1. SnAs2O5 (C2/c): DFT-r2SCAN E_form -1.43 eV atom⁻¹
2. orthorhombic Tl2TiO3 (Cmc2_1, orthorhombic): HSEsol E_form -1.88 eV atom⁻¹
3. orthorhombic Gd2ZrO5 (Cmcm, orthorhombic): DFT-r2SCAN E_form -3.72 eV atom⁻¹
4. AlB2-type TaB2: DFT-r2SCAN E_form -0.68 eV atom⁻¹ [experiment: formation enthalpy -209.3 kJ/mol (298 K)]
5. trigonal YGeTe (P-3m1, trigonal), no spin: r2SCAN+rVV10 E_form -0.97 eV atom⁻¹
6. cubic Cs2MgCdF6 (Fm-3m, cubic): DFT-r2SCAN E_form -3.11 eV atom⁻¹
7. hexagonal Tl3PO4 (P6_3, hexagonal): r2SCAN+rVV10 E_form -1.70 eV atom⁻¹
8. trigonal Mg3Te2I2 (P-3m1, trigonal): DFT-r2SCAN E_form -1.10 eV atom⁻¹
9. tetragonal TiNbCN (P4/mmm, tetragonal): DFT-r2SCAN E_form -1.23 eV atom⁻¹
10. cubic MgZrRu2 (Fm-3m, cubic): DFT-r2SCAN E_form -0.32 eV atom⁻¹
11. monoclinic Zn2As2O7 (C2/c, monoclinic): DFT-r2SCAN E_form -1.48 eV atom⁻¹
12. orthorhombic CrAsO4 (Cmcm, orthorhombic): DFT-r2SCAN E_form -1.77 eV atom⁻¹ [experiment: CrAsO4 (phase not stated): formation enthalpy -1062.1 kJ/mol (298.15 K)]